DFT results

Formula & Theory & Result \\
\hline
cubic AlP(110)/olivine-type Ca$_{2}$GeO$_{4}$(010) & r²SCAN+rVV10 with HSE06 band edges & barrier height for holes going from AlP to Ca$_{2}$GeO$_{4}$ 3.09 eV; barrier height for electrons going from Ca$_{2}$GeO$_{4}$ to AlP -0.0974 eV \\
monoclinic HfO$_{2}$(10-1)/trigonal La$_{2}$O$_{2}$Se(01-11) & r²SCAN+rVV10 with HSE06 band edges & barrier height for holes going from HfO$_{2}$ to La$_{2}$O$_{2}$Se -1.27 eV; barrier height for electrons going from La$_{2}$O$_{2}$Se to HfO$_{2}$ 1.14 eV \\
tetragonal PbTiO$_{3}$(100)/hexagonal Sr$_{3}$GaN$_{3}$(10-11) & r²SCAN+rVV10 with HSE06 band edges & barrier height for holes going from PbTiO$_{3}$ to Sr$_{3}$GaN$_{3}$ -0.825 eV; barrier height for electrons going from Sr$_{3}$GaN$_{3}$ to PbTiO$_{3}$ 0.612 eV \\
cubic PbS(100)/tetragonal Cu$_{2}$CdSiTe$_{4}$(001) & r²SCAN+rVV10 with HSE06 band edges & barrier height for holes going from PbS to Cu$_{2}$CdSiTe$_{4}$ -0.368 eV; barrier height for electrons going from Cu$_{2}$CdSiTe$_{4}$ to PbS -1.06 eV \\
rhombohedral Sr$_{2}$NBr(10-14)/tetragonal AgAlS$_{2}$(101) & r²SCAN+rVV10 with HSE06 band edges & barrier height for holes going from Sr$_{2}$NBr to AgAlS$_{2}$ 1.34 eV; barrier height for electrons going from AgAlS$_{2}$ to Sr$_{2}$NBr 1.03 eV \\
cubic KCl(100)/cubic SrTiO$_{3}$(100) & r²SCAN+rVV10 with HSE06 band edges & barrier height for holes going from KCl to SrTiO$_{3}$ -0.387 eV; barrier height for electrons going from SrTiO$_{3}$ to KCl 2.87 eV \\
Fm-3m Na2Se(110) on C2/c BiVO4(11-1) & r²SCAN+rVV10 with HSE06 band edges & barrier height for holes going from Na$_{2}$Se to BiVO$_{4}$ 1.32 eV; barrier height for electrons going from BiVO$_{4}$ to Na$_{2}$Se 1.13 eV \\
tetragonal HfO$_{2}$(100)/cubic BP(110) & r²SCAN+rVV10 with HSE06 band edges & barrier height for holes going from HfO$_{2}$ to BP -2.58 eV; barrier height for electrons going from BP to HfO$_{2}$ 1.77 eV \\
cubic AgBr(100)/L-Mg$_{2}$NF(001) & r²SCAN+rVV10 with HSE06 band edges & barrier height for holes going from AgBr to Mg$_{2}$NF 0.218 eV; barrier height for electrons going from Mg$_{2}$NF to AgBr -1.51 eV \\
cubic SrN$_{2}$O$_{6}$(100)/orthorhombic perovskite NaMgF$_{3}$(101) & r²SCAN+rVV10 with HSE06 band edges & barrier height for holes going from SrN$_{2}$O$_{6}$ to NaMgF$_{3}$ 0.858 eV; barrier height for electrons going from NaMgF$_{3}$ to SrN$_{2}$O$_{6}$ -2.97 eV \\
Pbam Ca2SnO4(010) on Fm-3m ThO2(111) & r²SCAN+rVV10 with HSE06 band edges & barrier height for holes going from Ca$_{2}$SnO$_{4}$ to ThO$_{2}$ 0.0697 eV; barrier height for electrons going from ThO$_{2}$ to Ca$_{2}$SnO$_{4}$ -1.49 eV \\
tetragonal InGaP$_{2}$(112) [zincblende (110)]/C-type Lu$_{2}$O$_{3}$(110) & r²SCAN+rVV10 with HSE06 band edges & barrier height for holes going from InGaP$_{2}$ to Lu$_{2}$O$_{3}$ 2.06 eV; barrier height for electrons going from Lu$_{2}$O$_{3}$ to InGaP$_{2}$ -1.88 eV \\
trigonal Cs$_{2}$PtC$_{2}$(11-20)/ferroelectric orthorhombic ZrO$_{2}$(100), lattice match 2 & r²SCAN+rVV10 with HSE06 band edges & barrier height for holes going from Cs$_{2}$PtC$_{2}$ to ZrO$_{2}$ 3.83 eV; barrier height for electrons going from ZrO$_{2}$ to Cs$_{2}$PtC$_{2}$ -0.159 eV \\
orthorhombic SrH$_{2}$(011)/cubic SrS(100) & r²SCAN+rVV10 with HSE06 band edges & barrier height for holes going from SrH$_{2}$ to SrS -0.370 eV; barrier height for electrons going from SrS to SrH$_{2}$ 0.424 eV \\
cubic BaZrO$_{3}$(110)/tetragonal ZnSnAs$_{2}$(110) & r²SCAN+rVV10 with HSE06 band edges & barrier height for holes going from BaZrO$_{3}$ to ZnSnAs$_{2}$ -3.24 eV; barrier height for electrons going from ZnSnAs$_{2}$ to BaZrO$_{3}$ 0.794 eV \\
orthorhombic Sc$_{2}$Te$_{3}$(001)/rhombohedral Ba$_{2}$BiSbO$_{6}$(11-20) & r²SCAN+rVV10 with HSE06 band edges & barrier height for holes going from Sc$_{2}$Te$_{3}$ to Ba$_{2}$BiSbO$_{6}$ 1.07 eV; barrier height for electrons going from Ba$_{2}$BiSbO$_{6}$ to Sc$_{2}$Te$_{3}$ -1.30 eV \\